First-principles data

r2SCAN predicts that tetragonal YAu<sub>4</sub>Al<sub>3</sub> [P4/mmm] has a colour CIELAB (L*) of 85, a colour CIELAB (a*) of 4, a colour CIELAB (b*) of 7 and a colour CIELAB (C*) of 8.
HSE06 gives tetragonal Li<sub>2</sub>AgVSe<sub>4</sub> [I-4] a computed least direct gap of 1.84 eV and a computed band gap with spin-orbit coupling of 1.35 eV.
r2SCAN gives tetragonal MnPd<sub>5</sub>As [P4/mmm] a bulk modulus of 160 GPa.
r²SCAN+U shifted to the HSE06 gap gives monoclinic LaCrSbO<sub>6</sub> [Cc] a refractive index at 589 nm (at 28° from c) of 2.03, a refractive index at 589 nm (along b) of 2.09 and a refractive index at 589 nm (at 28° from a) of 2.14.
r²SCAN+U+rVV10 predicts that monoclinic Fe<sub>2</sub>RhBr<sub>8</sub> [Cm] has a distance to the next valence band of its spin of 0.00 eV.
r2SCAN predicts that Ca4AgAl3 [Pmm2] has an absorption of a small sphere in water (400 to 700 nm) of 37 μm²/μm³ and an absorption of a small sphere in water (700 to 1350 nm) of 5.7 μm²/μm³.
r²SCAN+rVV10 predicts that rhombohedral HgMnTe<sub>2</sub> [R3m] has a site moments (Hg) of -0.08 μB and a site moments (Mn) of 3.71 μB.
r2SCAN predicts that Al5Si [Cmmm] has a nearest neighbours (Al–Al) of 2.78 Å and a nearest neighbours (Al–Si) of 2.79 Å.
r²SCAN shifted to the HSE06 gap gives orthorhombic BeGeAsP [I2<sub>1</sub>2<sub>1</sub>2<sub>1</sub>] a refractive index at long wavelengths of 3.15, an electronic permittivity of 9.91, a refractive index at 589 nm of 3.53, a birefringence at long wavelengths of 0.047, a birefringence at 589 nm of 0.071 and an onset of direct absorption at 1 per μm of 2.67 eV.
r²SCAN+rVV10 predicts that monoclinic Cs<sub>2</sub>Ag<sub>2</sub>SrI<sub>6</sub> [C2/m] has a formation energy of -1.23 eV/atom.
r²SCAN+U shifted to the HSE06 gap gives cubic Rb<sub>2</sub>UTaO<sub>6</sub> [Fm-3m] a refractive index at long wavelengths of 2.08, an electronic permittivity of 4.31, a refractive index at 589 nm of 2.13, a Abbe number of 26, an onset of direct absorption at 1 per μm of 4.73 eV and a computed onset above band gap of 0.92 eV.
r2SCAN gives double perovskite Sr<sub>2</sub>YOsO<sub>6</sub> a bulk over shear modulus of 2.10, a longitudinal sound speed of 6.14 km/s, a transverse sound speed of 3.31 km/s, a mean sound speed of 3.70 km/s, a Debye temperature of 459 K and a minimum lattice thermal conductivity of 1.2 W/(m K).